Computed values

F-terminated α-cristobalite SiO2(101) (4.9 F nm⁻²), etch step (*O)2SiF2 + CF4(g) → (*O)SiF3 + *OCF3 (CF4 breaking the Si-O back bond; once the site has reacted with 1 HF), supercell cross-section 1.63 nm² by HSE06-D3(BJ)//r²SCAN+rVV10 with a CCSD(T) cluster correction (remark: r2SCAN+rVV10 missed its lab check on barriers) → activation barrier relative to the adsorbed reactants 3.72 eV, ΔETS vs. isolated reactants 3.56 eV, reverse activation barrier 2.93 eV, overall activation energy (maximum energy increase from any state to any subsequent state) 3.72 eV
(100) silicon with a 2×1 dimer reconstruction and every dimer atom singly H-terminated, etch step (*Si)2(*SiH)SnF + HF(g) + H2O(g) → (*Si)2SnF2 + *SiH2 + H2O(g) (HF breaking the Sn-Si dimer bond, with H2O as the proton's relay; Sn in place of the reacting Si atom), supercell cross-section 1.18 nm² by r²SCAN+rVV10 (remark: this method missed its lab check on barriers) → activation barrier relative to the adsorbed reactants 1.32 eV, ΔETS vs. isolated reactants 0.20 eV, E(TS) − E(adsorbed products) 1.22 eV